Computed values

When TiWSi (space group Pnma, No. 62) is calculated with DFT (r2SCAN), the formation energy is -0.58 eV per atom.

We ran DFT (r2SCAN) on Be4Te3O (space group P-43m, No. 215) and found that its volume is 17.7 Å³ per atom.